Computed values

Compound & Symmetry & Method & Excess of the RPA's formation energy over the functional's [eV per atom] \\
\hline
rock salt SrTe & - & derived from our DFT code (r²SCAN) and from the RPA on formation and cohesion (on r²SCAN's orbitals) & 0.021 \\
Sc₅Ru₄Pb & R3̄m & derived from VASP (r²SCAN) and from the RPA on formation and cohesion (on r²SCAN's orbitals) & 0.04 \\
Y₂Co₃Al₉ & Cmcm & derived from our DFT code (r²SCAN) and from the RPA on formation and cohesion (on r²SCAN's orbitals) & -0.046 \\
černýite (Cu₂CdSnS₄) & - & derived from VASP (r²SCAN) and from the RPA on formation and cohesion (on r²SCAN's orbitals) & -0.008 \\
pyrite-type OsS2 & Pa-3 & derived from our DFT code (r²SCAN) and from the RPA on formation and cohesion (on r²SCAN's orbitals) & 0.046 \\
Mg₂Ge & P6₃/mmc & derived from our DFT code (r²SCAN) and from the RPA on formation and cohesion (on r²SCAN's orbitals) & -0.004 \\
Ag2CdGeO4 & I-4 & derived from our DFT code (r²SCAN) and from the RPA on formation and cohesion (on r²SCAN's orbitals) & -0.013 \\
InAlO₃ & P6₃/mmc & derived from VASP (r²SCAN) and from the RPA on formation and cohesion (on r²SCAN's orbitals) & -0.053 \\
TiPdGe & Pnma & derived from our DFT code (r²SCAN) and from the RPA on formation and cohesion (on r²SCAN's orbitals) & -0.005 \\
Sr₂Bi & I4/mmm & derived from our DFT code (r²SCAN) and from the RPA on formation and cohesion (on r²SCAN's orbitals) & 0.031 \\
cubic Laves phase LaAl2 & Fd-3m & derived from ABINIT (r²SCAN) and from the RPA on formation and cohesion (on r²SCAN's orbitals) & 0.006 \\
2H delafossite AgAlO₂ & - & derived from VASP (r²SCAN) and from the RPA on formation and cohesion (on r²SCAN's orbitals) & -0.025 \\
TlY₄S₃ & P6₃/mmc & derived from our DFT code (r²SCAN) and from the RPA on formation and cohesion (on r²SCAN's orbitals) & 0.021 \\
In₄AsS₃ & I4/mmm & derived from ABINIT (r²SCAN) and from the RPA on formation and cohesion (on r²SCAN's orbitals) & 0.037 \\
MnP-type PtGe & Pnma & derived from our DFT code (r²SCAN) and from the RPA on formation and cohesion (on r²SCAN's orbitals) & 0.021 \\
Ge₂Te₃ & P3̄1m & derived from our DFT code (r²SCAN) and from the RPA on formation and cohesion (on r²SCAN's orbitals) & 0.042 \\